According to DFT-PBEsol, the band of the Hf-Cl stretch of Cl bonded to Hf (one mode per cell) at the reacting site after the step Hf-O-H* + HfCl4 → Hf-O-HfCl3* + HCl (earlier: HfCl4 binds at O-H and loses Cl as HCl, then H2O replaces the grafted group's Cl with OH, releasing HCl (three times)) on OH-terminated α-cristobalite SiO₂(101) with 4.9 single Si-OH groups per nm² (1.6 nm² surface cell) (remark: the product may have lower forms) has an average length of the stretching bonds of 2.384 Å.

At the DFT-PBEsol level, the band of the Ge-H stretch of GeH2 bonded to two Si (the lower in wavenumber of 2 such; one mode per cell) at the reacting site before the step H* + H* → H2(g) (with both atoms from the first of two neighbouring top atoms that aren't dimerised (SiH-H and GeH-H); each site atom also has an outer H) on H-covered Si(001)-2×1 (2.4 nm² cell) shows an average length of the stretching bonds of 1.549 Å.